Computed values

At the AM05 level, BaPbHfZrO6 (space group Cm) (remark: doubtful: it includes the strain energy of another functional's geometry) shows a mixing enthalpy with respect to Imm2 BaPbHf2O6 and Imm2 BaPbZr2O6 of 0.112 meV/atom.